compound  space group  system  method  quadrupole interaction constant eQV_zz/h for zirconium-91 [MHz]  ∫(ρ↑ − ρ↓) dV over the atom's Voronoi cell [electrons]
monoclinic ZrO2  P21/c  C on O's site next to Y on Zr's site, charge 0, spin 1/2, on the O site with 3 Zr at a mean 2.09 Å, about C1 symmetry, nucleus: Zr with 6 O at 2.09 to 2.31 Å and 1 C at 2.25 Å, 2.25 Å from the atom with the most spin  PBEsol on HSE06 geometries  -28.3  0.025